DFT results

When LiSnTeI in P3m1, trigonal is calculated with r2SCAN+rVV10, the volumetric mass density is 4.90 g/cm^3, the decomposition energy ΔE_d (compound minus competing phases) is 31 meV/atom and the cohesive energy E_c is 3.05 eV/atom.
We ran r²SCAN on Nd3Pt3Bi4 in R3m, rhombohedral and found that its volumetric mass density is 11.00 g/cm^3 and its DOS at the Fermi level is 0.734 per eV per atom.
When Na2ReO4Cl in P-4, tetragonal is calculated with r²SCAN, the volumetric mass density is 3.12 g/cm^3, the decomposition energy ΔE_d (compound minus competing phases) is 140 meV/atom and the cohesive energy E_c is 4.67 eV/atom.
We ran r2SCAN+rVV10 on Li2TcBr6 in P-31m and found that its volumetric mass density is 4.51 g/cm^3, its decomposition energy ΔE_d (compound minus competing phases) is 51 meV/atom and its cohesive energy E_c is 3.12 eV/atom.
When ScMoBr6 in Pmma is calculated with r2SCAN+U, the volumetric mass density is 3.86 g/cm^3 and the decomposition energy ΔE_d (compound minus competing phases) is 28 meV/atom.
When Na2Cr2GeO6 in C2 is calculated with GGA-PBE, the volumetric mass density is 4.25 g/cm^3, the decomposition energy ΔE_d (compound minus competing phases) is 0 meV/atom and the cohesive energy E_c is 4.86 eV/atom.
When MgAl2Se4 in I-4 is calculated with r2SCAN+rVV10, the volumetric mass density is 3.72 g/cm^3 and the cohesive energy E_c is 4.02 eV/atom.
When CsAuBi in Imma, orthorhombic is calculated with r2SCAN+rVV10, the volumetric mass density is 8.23 g/cm^3, the decomposition energy ΔE_d (compound minus competing phases) is -26 meV/atom, the cohesive energy E_c is 2.81 eV/atom and the DOS at the Fermi level is 0.04 per eV per atom.